With HSE06 on r²SCAN+rVV10 geometries, we obtain for a free-standing (001) film of 6 cation layers cut from polar orthorhombic (Pca21) HfO2 (polar axis c, with 4 H2O taken up on each face and 1 × (H⁺ taken off on the positive face and H⁺ added on the negative face) per 26 Å² cell) (remark: not checked against measurements; some molecules are loosely bound and turn easily; sensitive to the arrangement of H) an electron potential energy in vacuum outside the positive polar surface minus that outside the negative one of 0.07 eV.

With LDA on r²SCAN+rVV10 geometries, we obtain for a free-standing (111) film of 6 cation layers cut from polar orthorhombic (Pca21) Hf0.5Zr0.5O2 (polar axis c, Hf and Zr in alternate planes, 1×2 cell, with 2 × (OH⁻ added on the positive face and H⁺ added on the negative face) per 91 Å² cell) (remark: not checked against measurements; sensitive to the arrangement of H) an electron potential energy in vacuum outside the positive polar surface minus that outside the negative one of 0.58 eV.

With r²SCAN+rVV10, we obtain for a free-standing ZrO₂ slab (parent phase: polar orthorhombic Pca21, orientation: (101), cation layers: 8) (bulk P along [001], H₂O surface density of 3 per 37 Å² on each of the two faces) (remark: not checked against measurements; it may have no barrier to the lower form; sensitive to the arrangement of H; only metastable) an electron potential energy in vacuum outside the positive polar surface minus that outside the negative one of -2.49 eV and a ΔIP vs. bare film (bulk VBM reference, mean of both surfaces) of -0.41 eV.

With LDA on r²SCAN+rVV10 geometries, we obtain for a (0001) slab in vacuum with 10 cation layers cleaved from bulk wurtzite ZnO (space group P6_3mc) (clean surface) (remark: not checked against measurements; the relaxation didn't fully converge; unsure, as the film's gap is nearly or fully closed in r2SCAN+rVV10) an electron potential energy in vacuum outside the positive polar surface minus that outside the negative one of -3.70 eV.